Calculations on the aqueous cleavage of the Si-H bond of Si(SiH3)(SnH3)(OH)-H (a cluster model of SiGeSn) by HF2⁻ (3 further explicit waters, etchant at 1 mol/L, direct path with no adduct) with PBE0-D3(BJ)/SMD//B3LYP-D4 (remark: this method missed its lab check; a lower path may exist) yield a Gibbs energy barrier at 25 °C (largest rise from the reactants or any minimum reached first) of 115.8 kJ/mol and a log10 of the Eyring rate per bond in s⁻¹ (25 °C, 1 mol/L of etchant) of -7.5.

Calculations on a Zr atom (bonded to 6 O at 2.05 to 2.31 Å; 2.2 Å from the defect's centre; 2.8 Å into the orthorhombic Hf0.5Zr0.5O2 from the electrode's outer plane that the polarization points away from) at an O vacancy (1.3 Å outside the electrode's outer plane that the polarization points away from) in a stack of orthorhombic Hf0.5Zr0.5O2 between TiN(111) electrodes with 5.6 more O per nm² with PBEsol ΔSCF on r²SCAN geometries (remark: atoms' shifts narrowly missed their lab check; one small model of the interface; the oxide has a head-to-head domain wall; a final state screened by an electron from the metal, up to 1 eV under the poorly screened one; the oxide's binding energies are probably too high) yield a difference of the Zr 3d binding energy from that of gaseous ZrF4 (the solid's counted from the Fermi level, and the gas's from the vacuum level) of -9.23 eV.

Calculations on a free-standing Hf0.5Zr0.5O2 slab (parent phase: non-polar orthorhombic Pbcn, orientation: (011), cation layers: 3) (clean slab, Hf and Zr on alternating planes, indexed to a 4.9 × 5.7 × 5.2 Å bulk cell) with HSE06 on r²SCAN+rVV10 geometries (remark: not checked against measurements; it may have no barrier to the lower form; only metastable) yield a surface energy (mean of both faces) of 1.73 J/m2, an energy relative to the bulk monoclinic (P21/c) phase of 1457.0 meV per cation and a magnitude of the difference between its faces' vacuum levels of 0.45 eV.

Calculations on InGaZnO4 (space group R3m) with 4% Ti substitution on the Ga sublattice (4.9×10²⁰ cm⁻³) (layered Ga/Zn ordering, periodically repeated neutral impurities, r2SCAN lattice of the pure host crystal, spin-orbit coupling not included) with r²SCAN (remark: not checked against measurements) yield a Fermi level above the conduction band edge (undoped host with as many electrons in rigid bands) of 0.788 eV and a density of states at the Fermi level (undoped host with as many electrons in rigid bands) of 1.1e+21 per eV per cm³.

Calculations on an O atom (bonded to 1 In, 1 Ga and 1 Zn; 2.80 Å from the defect) at an O vacancy (charge +2; the missing O was bonded to 1 In and 3 Zn; nearest metals Zn at 2.2 Å, In at 2.2 Å, Zn at 2.4 Å, Zn at 2.5 Å and Zn at 3.3 Å) in amorphous InGaZnO4 (a-InGaZnO4) with r²SCAN (remark: not checked against measurements; a learned potential made the glass; without the cell's charged background, about 0.2 eV higher per unit of positive charge; with the core hole its sign may differ) yield an initial-state O 1s binding-energy shift (relative to its element's mean in the defect-free film) of -0.03 eV and an initial-state O 1s binding-energy shift (relative to the same atom without the defect) of 0.66 eV.

Calculations on the gas-phase dissociative ionization e⁻ + BHMe2 → BMe2⁺ + H + 2 e⁻ with ωB97M-V//ωB97X-D3(BJ) (remark: not checked against measurements) yield a thermochemical threshold energy at 0 K of 10.32 eV.

With HSE06 on r²SCAN+rVV10 geometries, we obtain for the 180° domain wall on (100) in polar orthorhombic (Pca21) Hf0.5Zr0.5O2 (with the tetragonal pattern kept and the polar layers shifted by half a cell, cations ordered in planes that alternate along a) (remark: not checked against measurements; no true barrier, as the top lies below an end in this method) a barrier for the whole wall to move one step (with oxygen staying in its cation tetrahedron) of -4.0 mJ/m².

Calculations on a Zr atom (in C6H18N3Zr; bonded to 3 N, and to 2 O of the surface) of the adsorbed product of the step O-H* + Zr(NMe2)4 → O-Zr(NMe2)3* + HNMe2 on SiO2(101) (α-cristobalite, single SiOH: 4.9 nm⁻²) (coverage = 0.61/nm2) with HSE06 ΔSCF on r²SCAN+rVV10 geometries (remark: its lab check passed, but had no case like this; its calibration, in a metal, may not carry over; the product may have lower forms; less sure for a transition metal in a compound) yield a core-level Zr 3d5/2 binding energy (from the vacuum level of the adsorbate-free surface, calibrated to one measured line) of 186.18 eV.

Calculations on an O atom (bonded to 3 Ga; 2.89 Å from the defect) at an O vacancy holding one H (charge -1; as H on metal; the missing O was bonded to 1 In and 2 Ga; nearest metals Ga at 1.9 Å, In at 2.0 Å, Ga at 2.4 Å, Ga at 3.4 Å and Ga at 3.6 Å) in amorphous In-Ga oxide (In:Ga = 1:5) with HSE06 on r²SCAN geometries (remark: such values missed their lab check; a learned potential made the glass; metals trap two of the electrons, and in HSE06 such forms are almost never as stable as charge +1) yield a quadrupole coupling C_Q of ¹⁷O of 5.38 MHz.

With harmonic transition-state theory on optB88-vdW//rev-vdW-DF2, we obtain for CH3C(CH)N(ads) → CH2C(CH)N(ads) + H(ads) on the Mo(111) surface (remark: the same calculation in rev-vdW-DF2 missed its lab check on barriers) a log10 of the forward rate constant in s⁻¹ (200 °C) of 3.1, a log10 of the forward rate constant in s⁻¹ (300 °C) of 4.8, a log10 of the forward rate constant in s⁻¹ (400 °C) of 5.9 and a log10 of the backward rate constant in s⁻¹ (300 °C, per site at unit coverages) of 5.2.

With r²SCAN, we obtain for a freestanding 1.21-nm-thick (110)-oriented thin film of NiAl in Pm-3m (6 atomic layers thick, top surface covered by an ordered chlorine overlayer at 8.6 atoms nm⁻², T = 300 K, current ∥ [001]) (remark: not checked against measurements; the adsorbed atoms are so close that they probably repel and overlap) a ballistic conductance per width of 13.9 G₀/nm, a ballistic conductance per cross-sectional area of 0.890 ×10¹⁵ S/m², a ratio to the bulk's ballistic conductance per area of 0.901, a ratio to the bulk's conductivity (at the same constant relaxation time) of 0.689 and a ratio to the clean film's ballistic conductance (along the same crystal direction) of 0.893.

Calculations on the gas-phase dissociative ionization e⁻ + 1-C4F8 → CF3CFCFCF2 + F⁺ + 2 e⁻ (parent molecule: octafluoro-1-butene) with ωB97M-V//ωB97X-D3(BJ) yield a thermochemical threshold energy at 0 K of 21.95 eV.

Calculations on an ordered monolayer of the amine C12H27N (R-NH2 → RNH2*, R = dodecyl) on pristine (100) face of TiN (packing density 3.74 molecules/nm², 1 per supercell) with BEEF-vdW on rev-vdW-DF2 geometries (remark: this kind of calculation missed its lab check; such changes were mostly too negative) yield a change in work function on coating of -1.20 eV.

With r²SCAN-D4//ωB97X-D3(BJ), we obtain for gaseous Si(CF3)Cl2 (name: dichloro(trifluoromethyl)silicon) (remark: this method's mean absolute error is over its lab check's limit) an adiabatic electron affinity of 2.81 eV.

Calculations on the gas-phase reaction SiH(NMe2)3 + HF → SiF(NMe2)3 + H2 with transition-state theory on ωB97M(2)//PBE0-D3(BJ) (remark: not checked against measurements; the barrier from the reactants' complex may be much higher) yield a log10 of the rate per molecule in s⁻¹ under 100 Pa of the co-reactant (200 °C) of -9.9, a log10 of the rate per molecule in s⁻¹ under 100 Pa of the co-reactant (300 °C) of -7.7 and a log10 of the rate per molecule in s⁻¹ under 100 Pa of the co-reactant (400 °C) of -6.1.

With r²SCAN ΔSCF, we obtain for an In atom (with a share of the trapped electrons; neighbours O at 2.10, 2.12, 2.32 and 2.40 Å; nearest metal In at 2.77 Å; 2.47 Å from the defect) at interstitial H (charge -1; as a hydroxyl; nearest metals In at 2.5 Å, In at 2.7 Å, Ga at 2.8 Å, In at 2.8 Å and In at 2.9 Å) in amorphous phase of In-Ga-Zn-O with 2:2:1 cation stoichiometry (remark: not checked against measurements; a learned potential made the glass; metals trap two of the electrons, and in HSE06 such forms are almost never as stable as charge +1; without the cell's charged background, about 0.2 eV higher per unit of positive charge) a core-level In 3d binding-energy shift (relative to its element's mean in the defect-free film) of -0.34 eV.

Calculations on the aqueous cleavage of the Hf-O bond of Hf(OH)3-OZr(OH)3 (a cluster model of doped or mixed HfO2) by acid hydrolysis with H3O⁺ (3 more waters included explicitly, 1 mol dm⁻³ etchant, proceeds by hydrolysis) with PBE0-D3(BJ)/SMD//B3LYP-D4 (remark: this method missed its lab check; the change with temperature is unreliable; the metal has fewer neighbors than in many solids, so may react far more easily than its film; the metal may hold too few waters; ωB97M-V's barriers on metals are below measured ones; forms with a further bridge, which can be much lower, were left out) yield a log10 of the Eyring rate per bond in s⁻¹ (80 °C, 1 mol/L of etchant) of 5.5 and a log10 of the Eyring rate per bond in s⁻¹ (160 °C, 1 mol/L of etchant) of 6.7.

With RPBE, we obtain for a single Ru adatom at a square-microfaceted A step of Ru(0001) whose edge has Bi in every third site (remark: the same calculation in r2SCAN+rVV10 missed its lab check on metal adatoms; the adatom is metastable, as it's lower once it enters or rearranges the surface; functionals disagree on its spin; the added element's arrangement is assumed) an adsorption energy at the step's foot, from the free atom (negative if bound) of -5.652 eV.

Calculations on Bi2Ta3S6 in P63/mcm (crystal structure from r2SCAN) with r²SCAN + spin-orbit coupling yield a ballistic conductance per area (across the (0001) plane) of 0.105 ×10¹⁵ S/m², a ballistic conductance per area (across the (10-10) plane) of 0.194 ×10¹⁵ S/m², a ballistic conductance per area (across the (11-20) plane) of 0.198 ×10¹⁵ S/m² and a ballistic conductance per area (across the (10-11) plane) of 0.193 ×10¹⁵ S/m².

Calculations on MoCl5 adsorbed on a full inhibitor layer of benzenethiol (bound by PhSH → C6H5* + S* + ½ H2; 2.0 per nm²) on bare W(110) (1.48 nm² cell) with transition-state theory on r²SCAN+rVV10 (remark: not checked against measurements; the inhibitors move aside, over an unknown barrier; with estimated vibrations) yield a Arrhenius activation energy of molecular desorption (400 °C) of 2.10 eV, a log10 of the prefactor of molecular desorption in s⁻¹ (400 °C) of 18.7, a log10 of the rate constant of molecular desorption in s⁻¹ (250 °C) of -1.5, a log10 of the rate constant of molecular desorption in s⁻¹ (400 °C) of 3.0 and a log10 of the rate constant of molecular desorption in s⁻¹ (550 °C) of 5.8.

With r²SCAN+rVV10 with HSE06 band edges + a hydrogenic model with r²SCAN's band mass, we obtain for Cl on Te's site in α-GeTe in R3m (remark: spin-orbit coupling matters here, and is left out; this method missed its lab check) a transition level above valence band (+1/0) of 0.72 eV and a transition level below conduction band (+1/0) of 0.00 eV.

With optB88-vdW//r²SCAN+rVV10, we obtain for tetrakis(dimethylamido)hafnium adsorbed on a full inhibitor layer of benzotriazole (bound by benzotriazole → C6H4N3* + ½ H2; 4.7 per nm²) on pristine Cu(111) (slab cell with a surface area of 1.48 nm²) (remark: not checked against measurements) a molecular adsorption energy (negative if bound) of -0.88 eV.

Calculations on the gas-phase reaction AlFCl2 → AlFCl + Cl with a collision-limit estimate on CCSD(T)//PBE0-D3(BJ) (remark: not checked against measurements) yield a log10 of an upper bound on the high-pressure rate constant in s⁻¹ (200 °C) of -36.0, a log10 of an upper bound on the high-pressure rate constant in s⁻¹ (300 °C) of -26.8 and a log10 of an upper bound on the high-pressure rate constant in s⁻¹ (400 °C) of -20.3.

With r²SCAN+rVV10//rev-vdW-DF2, we obtain for decomposition of adsorbed SiF2CH3 to adsorbed CH3 and adsorbed SiF2 on Co/Si-terminated CoSi(100) (remark: not checked against measurements; the slab's lower magnetic state isn't used) a reaction energy (each species adsorbed separately) of 0.25 eV.